r2SCAN+D3(BJ)-ATM run on Ba2YO3F [P4/nmm] finished: calculated band-gap energy = 3.87 eV
r2SCAN run on GeCu2O4 [Fddd], -1% biaxial strain in the (110) plane finished: calculated band-gap energy = 0.91 eV
HISS run on CdSn2I6 [C2/m] finished: calculated band-gap energy = 2.45 eV
PBEsol run on Ca4Ta2O9 [P63/m] finished: calculated band-gap energy = 4.51 eV
r2SCAN run on Li2YRhO4 [P2/m] finished: calculated band-gap energy = 1.65 eV
HSE06 run on K2GeH6 [Fm-3m] finished: calculated band-gap energy = 1.92 eV
r2SCAN run on Ti3S3Se2Te [R3], +3.6% uniaxial strain along [0001], other dimensions held finished: calculated band-gap energy = 0.00 eV
HISS run on Ga4Al3N5P2 [Cm] finished: calculated band-gap energy = 0.76 eV
r2SCAN run on Ba2GeSe4 [Ama2], -1.6% biaxial strain in the (001) plane finished: calculated band-gap energy = 2.17 eV
HSE06 run on MnAlSn [Pnma], +1.6% biaxial strain in the (001) plane, other dimensions held finished: calculated band-gap energy = 1.72 eV
PBEsol run on MgHg2SSe2 [Immm], on the lattice of MgCd2SSe2 finished: calculated band-gap energy = 0.00 eV
MN12-SX run on BaBe2N2 [I4/mcm] finished: calculated band-gap energy = 2.16 eV
SCAN run on Ti2Nb2Ru [I4/mmm] finished: calculated band-gap energy = 0.00 eV
HSE06 run on ordered W0.375Mo0.625 [C2] finished: calculated band-gap energy = 0.00 eV
HSE06 run on Hf4GaPb [I422] finished: calculated band-gap energy = 0.00 eV
LAK run on SnPbGe2Si8 [P1] finished: calculated band-gap energy = 0.66 eV